Computed values

Task: estimate the DFT-PBEsol result for Ru2N (P4_2/mnm, tetragonal).
Answer: density of states within about 0.2 eV of the Fermi level 0.828 states/eV per atom

Q: What does DFT-PBEsol give for AuCu3Sn4 (C2/m) (-0.75% biaxial strain in the (001) plane)?
A: The lattice constant a is 12.40 Å, the lattice constant b is 4.162 Å, the lattice constant c is 7.239 Å, the density is 9.336 g/cm³, the mean distance to the nearest neighbour is 2.580 Å and the shortest distance from Sn to its first shell of neighbours is 2.642 Å.